Within GGA-PBEsol, a single Ru adatom on Mo(110) with 0.25 ML Cu substituted into the top layer (remark: not checked against measurements; the added element's arrangement is assumed) is found to have a lowest hopping diffusion barrier of 1.001 eV and an energy barrier for the exchange mechanism with a surface atom of 0.939 eV. The reaction Si-N + HBr → Si-Br + H-N of one molecule with one Si-N bond in amorphous Si₄₄N₆₂H₂₆ (a model of SiN:H at 20 at.% H concentration) (single 1.74 Å bond chosen for low E_TS, 4 N around the attacked Si, 1 H and 2 Si around the leaving N, whose other bonds make 115° and 124° with this one) was studied in PBE0-D3(BJ) on r²SCAN+rVV10 geometries (remark: the same calculation in r2SCAN+rVV10 missed its lab check on reaction energies; the glass is a bond-switching model; the molecule falls apart with no barrier; the attacked bond doesn't fully break; includes a lasting rearrangement of the glass), where its energy change on reaction, starting from the free gas and the gas-free glass (negative when favoured) equals -0.76 eV. Within r²SCAN, missing O atom near the interface of amorphous ZrO₂ with amorphous Al₂O₃ (d = 4.2 Å from interface 2 into a-Al₂O₃, local coordination 3 × Al) (remark: one site in one model; one charge is only metastable; includes a wider rearrangement of the stack; a lower structure may be missing; the same calculation in HSE06 missed its lab check) is found to have an E_t − E_v (+2/+1), a-ZrO₂ of 4.40 eV. Within G0W0@r²SCAN + r²SCAN relaxation energies, Sr incorporated on the C sublattice in 4H-SiC (2a site, CN = 4 (Si), d_avg = 1.89 Å) (remark: a charge may not be stable; an unsure finite-size correction; the host's gap may be too narrow; not converged with the cell's size; not checked against measurements) is found to have a (5+/4+) transition level above the valence band of 0.05 eV. Mg on Mo's site in MoSi2 (I4/mmm) was studied in GGA-PBEsol (remark: not checked against measurements), where its defect formation energy relative to the lowest-energy Mg site at the Mo-rich limit where a native defect becomes spontaneous equals 5.72 eV, its defect formation energy relative to the lowest-energy Mg site at the Si-rich limit where a native defect becomes spontaneous equals 0.00 eV and its defect formation energy relative to the lowest-energy Mg site, with chemical potentials halfway between their extremes equals 1.41 eV. Within LAK + Boltzmann transport with a constant mean free path, ZrAl3-type Pd₃Tl (geometry optimized at the r²SCAN level) (remark: the same calculation in r2SCAN missed its lab check) is found to have a n_H(295 K) from the magnitude of the mean Hall coefficient of 0.553 ×10²² cm⁻³ and a μ_H(295 K) per nm of mean free path of 3.17 cm²/(V s). The O atom (of those within 4 Å) whose 1s level changes most at an O vacancy (charge 0) in amorphous indium gallium zinc oxide with an atomic ratio of In:Ga:Zn = 1:1:2 was studied in r²SCAN (remark: such values missed their lab check; a learned potential made the glass; some sites may ionize in a larger cell; some sites aren't minima in HSE06; some sites include a lasting rearrangement of the glass), where its mean magnitude of the ¹⁷O quadrupolar coupling constant C_Q over 21 sites equals 2.87 MHz, its min abs(C_Q) of ¹⁷O over 21 sites equals 0.90 MHz, its largest absolute ¹⁷O NQCC (C_Q) of 21 oxygen sites equals 5.65 MHz, its standard deviation (1σ) of the magnitude of the ¹⁷O quadrupolar coupling constant C_Q over 21 sites equals 1.20 MHz, its size of the quadrupole coupling C_Q of ¹⁷O (mean over the 4 sites where it's bonded to 1 In, 1 Ga and 2 Zn) equals 2.82 MHz and its ¹⁷O C_Q magnitude (mean of the 3 sites with 1 In and 3 Zn neighbors) equals 1.34 MHz. the reaction AlH2(N(CH3)2)* → AlH2* + N(CH3)2* on Al-terminated Al3Ti(110) was studied in rev-vdW-DF2 (remark: this method puts whole depositions too far uphill), where its reaction energy with each species adsorbed separately equals 0.29 eV. Cleavage fracture on (110) planes in RhAl (Pm3̄m, no. 221) (separated between two adjacent mixed Rh–Al layers, originally 2.10 Å apart) was studied in r²SCAN, where its energy per unit area to pull the two half-crystals rigidly apart by 1.05 Å equals 2.575 J/m², its energy per unit area to pull the two half-crystals rigidly apart by 1.4 Å equals 3.178 J/m², its energy per unit area to pull the two half-crystals rigidly apart by 1.9 Å equals 3.713 J/m², its energy per unit area to pull the two half-crystals rigidly apart by 2.6 Å equals 4.059 J/m², its energy per unit area to pull the two half-crystals rigidly apart by 3.6 Å equals 4.205 J/m² and its rigid separation energy in the large-separation limit equals 4.244 J/m². gaseous IrCp(CO)(OH2)⁺ (doublet, cation of: aqua(carbonyl)(cyclopentadienyl)iridium) was studied in ωB97X-D3(BJ), where its spin population (Hirshfeld) of coordinated CO equals 0.10 and its Hirshfeld spin population on the aqua ligand equals 0.04. Within rev-vdW-DF2//r²SCAN+rVV10, SiH₂Cl₂ on amorphous SiO₂ with 2.1 trimethylsiloxy (OSiMe3) and 2.1 OH groups per nm² (coverage 0.69 × 10¹⁴ cm⁻², molecular state) (remark: not checked against measurements; distant slab atoms move, so it may depend on the cell's size; one small patch, and a learned potential made the glass; the surface is metastable, as it has a lower form) is found to have an energy of adsorption, negative when adsorption is favorable of -0.42 eV. the gas-phase dissociative electron attachment e⁻ + NbCl4(NHMe) → NbCl4 + NHMe⁻ was studied in ωB97M-V//ωB97X-D3(BJ) (remark: not checked against measurements), where its thermochemical threshold E_th(0 K) equals 2.12 eV.